DFT results

Mg<sub>4</sub>BaGe<sub>2</sub>Si (P4/mmm) | SevenNet-l3i5 (machine-learned potential) | G<sub>H</sub>: 21.02 GPa | Hill Young's modulus E<sub>H</sub>: 54.67 GPa | C<sub>11</sub>: 77.18 GPa | C<sub>12</sub>: 29.57 GPa | C<sub>13</sub>: 33.23 GPa | C<sub>33</sub>: 64.60 GPa
Ni<sub>2</sub>Mo<sub>3</sub>V<sub>3</sub> (R32) | LDA | calculated bandgap energy: 0.00 eV